Simulation summary

Within r²SCAN, Cu2AgInTiSe4 (P-42m) (remark: doubtful: the cell and its end members may not have kept one structure) is found to have an energy of mixing from Ag3InTiSe4 and Cu3InTiSe4 in the P-43m structure of -24.56 meV/atom.